Computed values

compound & space group & theory & theoretical energy band gap [eV] & experiment \\
\hline
TaVO$_3$F$_4$ & P3m1 & DFT-HSE06 & 4.6 & - \\
MgW$_2$MoN$_6$ & R3m & DFT-HSE06 & 1.6 & - \\
SrCO3 & P62 & DFT-HSE06 & 5.5 & - \\
aluminum(III) oxide (Al$_2$O$_3$) & Amm2 & DD-r²SCANH & 8.2 & Al2O3 (phase not stated): band gap = 8.8 eV \\